Simulation summary

fcc Cu(110) surface, 5.0 Å film; r2SCAN+rVV10; density of states within about 0.2 eV of the Fermi energy: 0.336 states/eV per atom